Fe2 Pd5 Pt5 in C2/m, no. 12, neutral Pt on the Pd site (Pt_Pd) (next to 2 Fe, 5 Pd and 5 Pt), periodic cell with 36 atoms by r2SCAN -> mean outward displacement of first-shell atoms from the defect site 0.000 angstrom, largest host-atom relaxation distance 0.011 angstrom
F6 K3 La1 in C2/m, no. 12 by HISS+SOC (remark: doubtful) -> harmonic average of the effective mass of holes over crystal directions 6.125 m_0